First-principles data

Crystal	System	Functional	Remark	Result
bond cleavage in HCOOH* to yield CHOH* and O* on Ru(101̄5) with an acetylacetonate adlayer of 1.8 ligands nm⁻²	1.69 nm² cell, acac: acetylacetonate	RPBE//rev-vdW-DF2	the barrier may be far too high, as the path may not begin at the reactant's lowest pose; the barrier may be too low, as DFT didn't follow the whole path; the clean surface was searched harder than the layer; the clean surface's value is doubtful; the clean surface's cell may differ in width	coverage-induced shift of the transition-state energy from its clean-surface value, both relative to the gas phase 0.32 eV
4H-carborundum	Si_C–Si_C center, 4H polytype, charge 0, Cs symmetry, local vibrational mode: the 5th highest of 5, in a phonon gap	r2SCAN meta-GGA	-	fraction of the mode's kinetic energy on a nearby Si atom (larger contribution of 2 such atoms) 0.24; fraction of the mode's kinetic energy on a nearby Si atom (smaller contribution of 2 such atoms) 0.16; modal kinetic energy fraction (one Si at 2.15 Å from the defect Si) 0.15; kinetic energy distribution (KED) fraction for the Si atom in the defect 0.15; mode KE fraction on Si at 2.14 Å from the defect Si (maximum over 2 such atoms) 0.07; mode localisation by kinetic energy fraction on the more weakly participating of 2 Si neighbours 2.14 Å from the defect's Si 0.06